First-principles data

When a neutral As-on-In antisite (next to 1 As and 3 P) in rhombohedral In₂PAs (space group #160) (28-atom cell, from the pure elements) is calculated with DFT-PBE (remark: doubtful), the formation enthalpy is 1.6 eV.

We ran MACE-MPA-0 (machine-learned potential) on a neutral H monovacancy (site 1 of 2) in orthorhombic LiAlH₄ (space group #35) (under +0.75% of biaxial strain in the (110) plane, 48-atom cell, from the pure elements) and found that its formation enthalpy is 0.6 eV.